Task: estimate the r2SCAN result for orthorhombic scandium carbide ScC in Pmmn.
Answer: elastic shear modulus 97 GPa and E 241 GPa

Q: What does r2SCAN give for hexagonal lutetium yttrium oxide LuYO3 in P63cm?
A: The elastic shear modulus is 67 GPa and the E is 175 GPa.

Q: What does r2SCAN give for orthorhombic manganese iron nickel boride MnFeNi2B4 in Imm2?
A: The elastic shear modulus is 156 GPa and the E is 390 GPa.

Q: What does r2SCAN give for tetragonal BiAsO4 in I41/a?
A: The elastic shear modulus is 43 GPa and the E is 116 GPa.

Q: What does r2SCAN give for rhombohedral rubidium potassium tungsten oxide Rb6K6WO6 in R-3?
A: The elastic shear modulus is 2 GPa and the E is 6 GPa.

Task: estimate the r2SCAN result for orthorhombic Cd3Ga2As2Se2S in Imm2.
Answer: elastic shear modulus 25 GPa and E 66 GPa

Task: estimate the r²SCAN+U result for monoclinic chromium titanium vanadium oxide Cr2TiV2O10 in Pm.
Answer: elastic shear modulus 69 GPa and E 174 GPa

Task: estimate the r2SCAN result for tetragonal ordered Ta0.5Nb0.5Ni2Zn in P4/mmm.
Answer: elastic shear modulus 52 GPa and E 145 GPa